HgAl8B14 (P-6m2) by r2SCAN -> formation energy per atom -0.01 eV per atom
Mg2FeTi3N6 (Imma, orthorhombic) by r2SCAN -> formation energy per atom -1.35 eV per atom
VSbO5 (Cc, monoclinic) by r2SCAN+U -> formation energy per atom -1.91 eV per atom
CoAlGe2Te6 (R3, rhombohedral) by r2SCAN+rVV10 -> formation energy per atom -0.19 eV per atom
Ca3LaGdTh3Br24 (Pm) by r2SCAN+rVV10 -> formation energy per atom -2.10 eV per atom
Cu12SnSi5O18 (P1), no spin by B3LYP -> formation energy per atom -1.59 eV per atom
digadolinium carbide (P-3m1, trigonal) by r2SCAN -> formation energy per atom -0.33 eV per atom
CsNi16Al10Te2 (P4/mmm, tetragonal) by PBEsol -> formation energy per atom -0.56 eV per atom
CsPtGa2 (R-3m, rhombohedral) by r2SCAN -> formation energy per atom -0.49 eV per atom
MgFe7Sc15InS32 (R3m) by r2SCAN -> formation energy per atom -1.67 eV per atom
Li4MgO3 (C2/c) by HSEsol -> formation energy per atom -2.10 eV per atom
Mn15O16 (I4_1/amd, tetragonal) by r2SCAN+U -> formation energy per atom -1.98 eV per atom
Tl2Ba5Mn5(SO4)12 (P1, triclinic) by r2SCAN+U -> formation energy per atom -2.05 eV per atom
Ni3GeV4O16 (C2/m, monoclinic) by r2SCAN+U -> formation energy per atom -1.87 eV per atom
tetragonal BaNi2As2 by r2SCAN -> formation energy per atom -0.75 eV per atom
KGa2Mo2O8(AsO4) (P-1, triclinic), NM calculation by r2SCAN+rVV10 -> formation energy per atom -2.01 eV per atom
erlichmanite (osmium(IV) sulfide) by r2SCAN -> formation energy per atom -0.50 eV per atom [expt.: formation enthalpy -35 kcal/mol (298 K)]
YN (P63/mmc) by r2SCANh -> formation energy per atom -1.86 eV per atom [expt.: YN (cubic, Fm-3m): formation enthalpy -299.2 kJ/mol (298 K)]
RbTlTi2O5 (Cm) by HSE06 -> formation energy per atom -2.55 eV per atom
Ir6Pt2B8IBr2 (P-1) by r2SCAN -> formation energy per atom -0.24 eV per atom
Tl2Ag7Zn16Al7Te32 (P-42m, tetragonal) by HSE06 -> formation energy per atom -0.52 eV per atom
SrTh13RuS13 (P4/mmm, tetragonal) by r2SCAN+rVV10 -> formation energy per atom -1.97 eV per atom
LiAuAl (F-43m, cubic) by r2SCAN -> formation energy per atom -0.38 eV per atom
CoNi2 (Cmcm, orthorhombic) by r2SCAN -> formation energy per atom 0.00 eV per atom